When CH3CH2OH adsorbed on Mo(110) precovered with 1.1 PhMe per nm² (1.75 nm² cell) is calculated with RPBE//rev-vdW-DF2 (remark: the same calculation in rev-vdW-DF2 missed its lab check on clean surfaces; the clean surface's cell may differ in width), the change in adsorption energy relative to the clean surface (positive = weaker binding) is 0.05 eV.
We ran r2SCAN+rVV10 on perovskite-phase CaTiO₃ with In occupying 1 of the Ti sites and F occupying 1 of the O sites in 8 formula units (lowest-energy config. found, stress = 0, SG P1, pseudocubic a ≤ b ≤ c) (remark: this method missed its lab check; functionals disagree on how polar it is; the cell is polar, so this may be a frozen ferroelectric's response) and found that its soft-mode frequency ω_s in the a direction is 91 cm-1, its soft-mode wavenumber along b is 86 cm-1, its soft-mode frequency along the c axis is 91 cm-1, its soft-mode fraction of the ionic dielectric constant along a is 0.45, its ratio of the soft-mode dielectric strength to the ionic permittivity along b is 0.18 and its fractional soft-mode contribution to ε_ion along c is 0.18.
We ran LC-ωPBE-D3(BJ)/SMD//B3LYP-D4 on the aqueous cleavage of the Ge-N bond of GeF3-NH2 (a cluster model of the oxidised surface of a nitride of Ge) by F⁻ (3 further explicit waters, etchant at 1 mol/L, associative path) (remark: this method missed its lab check) and found that its Gibbs free energy barrier at 25 °C (largest rise from the reactants or any preceding minimum) is 75.4 kJ/mol and its common logarithm of the transition-state theory (TST) rate per bond per second in 1 molar etchant at 25 °C is -0.4.
We ran r2SCAN on an O atom (bonded to 2 In and 2 Zn; 3.73 Å from the defect) at an O vacancy holding one H (charge -1; as H on metal; the missing O was bonded to 3 In and 1 Zn; nearest metals Zn at 1.8 Å, In at 1.9 Å, Zn at 2.0 Å, In at 2.8 Å and In at 3.7 Å) in amorphous In-Zn-O with In:Zn = 1:3 (remark: not checked against measurements; a learned potential made the glass; it may ionize in a larger cell; metals trap two of the electrons, and in HSE06 such forms are almost never as stable as charge +1; includes a lasting rearrangement of the glass; without the cell's charged background, about 0.2 eV higher per unit of positive charge; with the core hole its sign may differ) and found that its initial-state O 1s core-level binding energy shift relative to the O average in the defect-free film is -0.15 eV and its defect-induced initial-state shift in the O 1s binding energy of the same atom is -0.19 eV.
When the reaction Ru(acac)3* → Ru(CH3C(O)CHC(CH2)O)(acac)2* + H* on Ru(10-15) precovered with 1.2 acac per nm² (1.69 nm² cell, acac: acetylacetonate) is calculated with harmonic transition-state theory on RPBE//rev-vdW-DF2 (remark: may be too fast, as any rise to the separated fragments isn't counted), the log10(reaction probability per collision from the gas) at 300 °C, site blocking by the layer ignored is -24.5.
We ran G0W0@ωB97X-D3(BJ)//ωB97X-D3(BJ) on gaseous W(NH2)3 (name: triamidotungsten) (remark: not checked against measurements) and found that its negative of the energy of occupied level 7 relative to vacuum, counted from the highest, degenerate levels grouped is 14.0 eV, its negative of the energy of occupied level 8 relative to vacuum, counted from the highest, degenerate levels grouped is 15.9 eV and its negative of the energy of occupied level 9 relative to vacuum, counted from the highest, degenerate levels grouped is 25.5 eV.
When a C atom (in C5HF6O2; bonded to O and 2 C; one of 2 alike) of reacted hexafluoroacetylacetone (enol) (split into C5HF6O2 (on Hf) and H (on O)) on (001) facet of monoclinic-phase HfO₂, fluorinated to 7.6 bridging F per nm² (coverage 0.95 × 10¹⁴ cm⁻²) is calculated with r2SCAN ΔSCF on r2SCAN+rVV10 geometries (remark: not checked against measurements; one of several forms of this termination; the surface is metastable, as it has a lower form; other products may be lower; less sure, as electrons probably drifted into a level that the hole pulls down), the core-level C 1s binding-energy shift (relative to C bonded to O and 2 C in gaseous Hhfac, a mean over 2 such atoms) is -1.09 eV and the final-state (screening) part of the C 1s shift (relative to C bonded to O and 2 C in gaseous Hhfac, a mean over 2 such atoms) is -1.37 eV.
When gaseous InF3(C2H4) (name: (ethylene)trifluoroindium) is calculated with G0W0@ωB97X-D3(BJ)//ωB97X-D3(BJ) (remark: not checked against measurements), the negative of the energy of occupied level 2 relative to vacuum, counted from the highest, degenerate levels grouped is 13.4 eV, the negative of the energy of occupied level 3 relative to vacuum, counted from the highest, degenerate levels grouped is 13.7 eV, the negative of the energy of occupied level 4 relative to vacuum, counted from the highest, degenerate levels grouped is 14.3 eV, the negative of the energy of occupied level 5 relative to vacuum, counted from the highest, degenerate levels grouped is 14.5 eV, the negative of the energy of occupied level 6 relative to vacuum, counted from the highest, degenerate levels grouped is 15.0 eV and the negative of the energy of occupied level 7 relative to vacuum, counted from the highest, degenerate levels grouped is 16.1 eV.